Calculated properties

[BEEF-vdW] VAu2 in Cmcm: DOS within ~0.4 eV of EF = 0.885 states/eV per atom, maximum site-projected spin moment = 2.015 μ_B
[MS0] NiCo3Ta2Si6 in R3m, #160, at 3 GPa: DOS within ~0.4 eV of EF = 0.334 states/eV per atom
[r²SCAN+rVV10] MnFeCo4Ga2 in R-3m, R-3m order with 50% unlike pairs: DOS within ~0.4 eV of EF = 0.595 states/eV per atom, near-EF spin polarization = -15.84 %, maximum site-projected spin moment = 3.315 μ_B
[LDA] Ti2HfSe6 in P-31m, #162, P-31m order with 33% unlike pairs: DOS within ~0.4 eV of EF = 0.362 states/eV per atom
[EV93] WF5 (tungsten pentafluoride) in C2/m, #12: DOS within ~0.4 eV of EF = 0.824 states/eV per atom
[HISS] Ti4CoCu8Al3 in P4/mmm, +1.6% biaxial strain in the (001) plane (remark: doubtful: the cells may be in different spin or electronic states, so their differences needn't come from the stated change): DOS within ~0.4 eV of EF = 0.356 states/eV per atom, near-EF spin polarization = 8.23 %, maximum site-projected spin moment = 2.335 μ_B
[PBEsol+SOC] Fe6GeO8 in Fm-3m, #225, at 6 GPa: DOS within ~0.4 eV of EF = 0.826 states/eV per atom, maximum site-projected spin moment = 1.969 μ_B, max. abs. orbital moment on a single atom = 0.073 μ_B
[GGA-PBEsol] La2Mn2Al2C in C2/m, spins ferromagnetic: DOS within ~0.4 eV of EF = 0.898 states/eV per atom, near-EF spin polarization = -35.88 %, maximum site-projected spin moment = 1.621 μ_B
[GGA-PBEsol] Pd7Ag4 in C2/m: DOS within ~0.4 eV of EF = 0.944 states/eV per atom
[r²SCAN] HfTiZn4Al6 in I-42m: DOS within ~0.4 eV of EF = 0.394 states/eV per atom
[r²SCAN] Mo3TiSe2Te6 in P3m1, #156, -1% biaxial strain in the (0001) plane: DOS within ~0.4 eV of EF = 0.277 states/eV per atom
[GGA-PBEsol] InAu3Sb2 in Cmcm, #63, +2% uniaxial strain along [100], other dimensions held: DOS within ~0.4 eV of EF = 0.372 states/eV per atom, E(ε) − E(0) = 3.026 meV/atom, uniaxial stress (tension positive) = 2.150 GPa
[GGA-PBEsol] ZnPd2Fe in I4/mmm, #139, spins parallel: DOS within ~0.4 eV of EF = 0.779 states/eV per atom, near-EF spin polarization = -71.40 %, maximum site-projected spin moment = 3.088 μ_B
[r²SCAN] MoMn3Pd12 in P4/mmm, at 1.5 GPa: DOS within ~0.4 eV of EF = 0.685 states/eV per atom, near-EF spin polarization = 0.34 %, maximum site-projected spin moment = 4.135 μ_B
[AM05] Fe3Ir4Si in I4/mmm: DOS within ~0.4 eV of EF = 0.901 states/eV per atom, maximum site-projected spin moment = 2.937 μ_B
[GGA-PBEsol] VW3S6Se2 in P3m1, #156: DOS within ~0.4 eV of EF = 0.145 states/eV per atom, near-EF spin polarization = -22.07 %, maximum site-projected spin moment = 1.012 μ_B
[GGA-PBEsol] Pd12Mn3Ta in P4/mmm, #123: DOS within ~0.4 eV of EF = 0.752 states/eV per atom, near-EF spin polarization = 16.16 %, maximum site-projected spin moment = 3.873 μ_B
[r²SCAN] ZrTaV4 in Pmma: DOS within ~0.4 eV of EF = 1.510 states/eV per atom
[vdW-DF-cx] InAu2SeS2 in Cc, #9: DOS within ~0.4 eV of EF = 0.211 states/eV per atom
[HSE] Ni2AuCuIn8 in P422, +0.75% shear strain between [001] and [110]: DOS within ~0.4 eV of EF = 0.355 states/eV per atom, E(ε) − E(0) = 0.026 meV/atom, shear stress τ = 0.076 GPa
[MGGAC] Cu2Fe in P21/m, #11, +4.5% shear strain between [100] and [010] (remark: not the ground state): DOS within ~0.4 eV of EF = 0.656 states/eV per atom, maximum site-projected spin moment = 2.968 μ_B
[rev-vdW-DF2] GaSb5 in C2/c, #15, at 6 GPa: DOS within ~0.4 eV of EF = 0.484 states/eV per atom
[GGA-PBEsol] In6AuCuPd8 in I4/mmm, #139, -1.5% uniaxial strain along [100], other dimensions held: DOS within ~0.4 eV of EF = 0.343 states/eV per atom, E(ε) − E(0) = 2.748 meV/atom, uniaxial stress (tension positive) = -3.518 GPa
[optB88-vdW] CaCu2O3 in Pmmn, +3% uniaxial strain along [100], other dimensions held: DOS within ~0.4 eV of EF = 0.316 states/eV per atom, E(ε) − E(0) = 6.588 meV/atom, uniaxial stress (tension positive) = 5.361 GPa